First-principles data

[PBEsol+D3(BJ)] brownmillerite-type Al₂Ca₂O₅, Na-on-Ca substitution, substitution level 1/8 (remark: doubtful: it includes the strain energy of another functional's geometry): substitution energy = 4.51 eV
[r2SCAN meta-GGA] MoWTa₂Se₈ [P6̄m2], P-on-Se substitution (site 2 of 4), substitution level 1/32 (remark: doubtful: it includes the strain energy of another functional's geometry): substitution energy = 1.27 eV